Computed values

At the r²SCAN level, the Mn-Ag-Au compound MnAgAu2 (I-4m2) shows a ρλ along the worst axis of 17.2 ×10⁻¹⁶ Ω m².

At the r²SCAN level, the Y-Cu-Zn compound Y5Cu4Zn (P4/mmm) shows a ρλ along the worst axis of 16.8 ×10⁻¹⁶ Ω m².